Computed values

When Hf3Se2S4 [P-1] is calculated with r²SCAN+D3(BJ), the orientationally averaged effective hole mass (harmonic average) is 0.748 m_0.
When HfTiO4 [P-4m2] is calculated with r2SCAN (remark: doubtful), the orientationally averaged effective hole mass (harmonic average) is 1.228 m_0.
When SnGeO2 [P4/nmm] (+1.6% biaxial strain in the (001) plane) is calculated with LDA (VWN) (remark: doubtful), the orientationally averaged effective hole mass (harmonic average) is 0.949 m_0.
We ran GFN1-xTB (tight binding) on WMoS2Se2 [P3m1] (+0.75% biaxial strain in the (0001) plane) and found that its orientationally averaged effective hole mass (harmonic average) is 0.672 m_0, its energy difference ΔE with respect to the unstrained lattice is 1.243 meV/atom and its direction-averaged in-plane stress σ_ip (positive for tension) is 1.413 GPa.
When 15R-ZnS (-1% biaxial strain in the (0001) plane) is calculated with LDA, the orientationally averaged effective hole mass (harmonic average) is 0.372 m_0. Measurements on unstrained ZnS (phase not stated) find a hole mass of 0.59 m_e.
We ran PBEsol on periclase (MgO) (+1.6% biaxial strain in the (001) plane) and found that its orientationally averaged effective hole mass (harmonic average) is 0.832 m_0, its energy difference ΔE with respect to the unstrained lattice is 4.409 meV/atom and its direction-averaged in-plane stress σ_ip (positive for tension) is 4.842 GPa.
When SrPbHf2O6 [Fm-3m] is calculated with PBEsol (remark: doubtful), the orientationally averaged effective hole mass (harmonic average) is 1.450 m_0.
We ran LDA on Cs6OBr4 [R-3c] (remark: doubtful) and found that its orientationally averaged effective hole mass (harmonic average) is 6.413 m_0.
We ran PBEsol on Ba2ZrTiO6 [P4/mmm] (+1.5% uniaxial strain along [001]) (remark: doubtful) and found that its orientationally averaged effective hole mass (harmonic average) is 1.118 m_0.
When Mg4CBr4 [I4/mmm] (at 6 GPa) is calculated with PBE+D3 (remark: doubtful), the orientationally averaged effective hole mass (harmonic average) is 0.473 m_0.
We ran PBE on α-NaOH (remark: doubtful) and found that its orientationally averaged effective hole mass (harmonic average) is 1.427 m_0.
When Ge3Si3N8 [P-6] (+3% biaxial strain in the (0001) plane) is calculated with GLLB-SC (remark: doubtful), the orientationally averaged effective hole mass (harmonic average) is 2.732 m_0.